DFT results

monoclinic TlPbCo2GeO4(PO4) (P21) was studied in r2SCAN+U, where its decomposition energy ΔE_d (compound minus competing phases) equals 46 meV/atom.
trigonal B22P3S4 (P-3m1) was studied in DFT (r2SCAN), where its bulk modulus K equals 70 GPa.
monoclinic Cu2HgGeTeS3 (Cm) was studied in DFT (r2SCAN), where its maximum directional lattice thermal conductivity at room temperature from the Boltzmann transport equation with r2SCAN equals 1.44 W m-1 K-1.
Within r2SCAN+rVV10, from the optical spectrum, KB4N4 (P-6m2) is found to have an intraband plasma frequency of 2.58 eV.
tetragonal Ta2As (P4/nmm) was studied in r2SCAN+rVV10, where its width of the spectral range with hyperbolic behavior equals 0.00 eV, its C* (CIE L*C*h) equals 2, its L* equals 77, its color coordinate a* equals -2, its yellowness (b*) equals 1 and its smallest principal plasma frequency ħω_p equals 3.45 eV.
orthorhombic HfSnO4 (Pmmm) was studied in DFT (r2SCAN), where its net magnetic moment μ equals 0.00 μB/atom.
When Ca3AlSb3 (Pnma) is measured, the density is 4.14 g/cm³ (orthorhombic, calculated from X-ray cell). Within DFT (r2SCAN), orthorhombic Ca3AlSb3 (Pnma) is found to have a theoretical density of 4.10 g/cm3, a decomposition energy ΔE_d (compound minus competing phases) of -15 meV/atom and an E_coh per atom of 3.52 eV atom⁻¹.
trigonal MgTi2N3 (P-3m1) was studied in DFT (r2SCAN), where its enthalpy of formation equals -1.70 eV atom⁻¹.
the tetragonal SrLa2Mn3Sn3 (001) surface (P4/nmm) was studied in DFT (r2SCAN), where its surface energy γ equals 0.37 J/m2.
Within DFT (r2SCAN), RuSiP3 (P-31c) is found to have a net magnetic moment μ of 0.00 μB/atom.
the cation-ordered orthorhombic zinc titanium nitride (210) surface was studied in DFT (r2SCAN) (remark: may be polar), where its surface energy γ equals 1.86 J/m2.
Pb2TeSe (R-3m) was studied in r2SCAN+rVV10, where its theoretical density equals 8.20 g/cm3, its decomposition energy ΔE_d (compound minus competing phases) equals 8 meV/atom and its E_coh per atom equals 3.42 eV atom⁻¹.
trigonal ScGeS3 (P-31m) was studied in r2SCAN+rVV10, without spin-orbit coupling, at 300 K, where its m*_DOS,e equals 2.26 m_e and its hole density-of-states effective mass equals 4.78 m_e.
tetragonal La3Ag (P4/mmm) was studied in r2SCAN+rVV10, where its max. atomic moment equals 0.30 μB, its magnetic polarization J equals 0.00 T, its abs(P(E_F)) equals 0.00 % and its energy gain of the FM state over the most stable alternative spin configuration equals -61.5 meV per magnetic atom.
Experimentally, SiC (3C, F-43m) has a Debye temperature of 1200 K (quoted as acoustic-phonon Debye temperature, approximate). Experimentally, SiC (phase not stated) has a longitudinal speed of sound of 12000 m/s (ceramic, sintered, typical value) and a transverse speed of sound of 7.27 km/s (approximate). Within r2SCAN, from the elastic constants, 2H-carborundum is found to have a polycrystalline P-wave velocity V_P of 12.41 km/s, a S-wave velocity V_S of the polycrystalline aggregate of 7.90 km/s and a Debye characteristic temperature from elastic data of 1183 K.
Within hybrid DFT (HSE06), monoclinic Ge5P6 (C2/m) is found to have an enthalpy of formation of 0.00 eV atom⁻¹.
Within DFT (r2SCAN), rhombohedral CaGa6As6 (R-3m) is found to have a mean atomic volume of 22.9 Å³ per atom.
Within TASK, hexagonal CaTe (calcium monotelluride) (P63/mmc) is found to have a theoretical energy difference ΔE_g between the smallest direct and fundamental band gaps in TASK of 0.66 eV.
Within DFT (r2SCAN), hexagonal TiMo2C3 (P-6m2) is found to have a theoretical band-gap energy of 0.00 eV.
Within DFT (r2SCAN), hexagonal SrCa3ZnSi7 (P-6m2) is found to have a mean atomic volume of 21.1 Å³ per atom.
Within linear response in r2SCAN, Nb4C2NCl2 (P-3m1) (spin-orbit: if heavy) is found to have a λ of 1.15.
Within DFT (r2SCAN), cubic WFeSi (F-43m) is found to have a mean atomic volume of 13.9 Å³ per atom.
As measured, Ta2B (C16, tetragonal, I4/mcm) has a density of 15.18 g/cm³ (calculated from the unit cell). Within DFT (r2SCAN), orthorhombic Ta2B (ditantalum boride) (Fddd) is found to have a theoretical density of 15.18 g/cm3, a decomposition energy ΔE_d (compound minus competing phases) of 37 meV/atom, an E_coh per atom of 7.95 eV atom⁻¹ and an electronic DOS g(E_F) of 0.31 per eV per atom.
orthorhombic VO (vanadium(II) oxide) (Pmmn) was studied in HSE06, on the structure from r2SCAN+U, of the electrons alone, at long wavelengths, where its refractive index n (HSE06) equals 2.348 and its HSE06-calculated refractive-index anisotropy Δn equals 0.112.
Within DFT (r2SCAN), hexagonal Mg2RhAs (P63/mmc) is found to have a net magnetic moment μ of 0.00 μB/atom.
Within DFT (r2SCAN), hexagonal Pa3O8 (P-62m) is found to have a modulus of rigidity of 53 GPa and a modulus of elasticity of 144 GPa.
Within Boltzmann equation in r2SCAN+rVV10, with Pt's mass set to 72.6, rhombohedral PtSnO3 (R-3) (temperature: 300, mass of: Pt, mass: 72.6) is found to have a κ_l,avg (300 K, BTE, r2SCAN, mass of one element modified) of 21.21 W m-1 K-1, a largest principal value of the r2SCAN BTE lattice thermal conductivity tensor at room temperature with the mass of one element artificially altered of 30.17 W m-1 K-1, a lattice thermal conductivity along the least conductive direction at room temperature (BTE, r2SCAN, one element's atomic mass modified) of 3.27 W m-1 K-1, a ratio of maximum to minimum directional lattice thermal conductivity at room temperature from the Boltzmann transport equation with r2SCAN and an altered atomic mass for one element of 9.22, a direction-averaged κ_L at room temperature without isotope scattering (r2SCAN phonon BTE, modified atomic mass for one element) of 21.67 W m-1 K-1 and an average frequency-normalised phonon broadening at room temperature from Boltzmann transport in r2SCAN with a modified mass for one element of 1.10 %.
Within r2SCAN+rVV10, the triclinic ordered Cs2TeSe1.5S0.5 (10-1) surface (P1) is found to have a surface energy γ of 0.28 J/m2.
Within r2SCAN+U, tetragonal MnMoO4 (manganese(II) molybdate) (I41/a) is found to have a max. atomic moment of 4.38 μB, a magnetic polarization J of 0.00 T and an energy gain of the FM state over the most stable alternative spin configuration of -3 meV per magnetic atom.
Within DFT (r2SCAN), rhombohedral Mg2Mn3Mo5N10 (R3m) is found to have a mean atomic volume of 9.9 Å³ per atom.
Within r2SCAN+U, NiPdO3 (P21/c) is found to have an enthalpy of formation of -0.83 eV atom⁻¹.
Within r2SCAN+rVV10, the (0001) surface of 2H-MoSe2 (P63/mmc) is found to have a surface energy γ of 0.19 J/m2.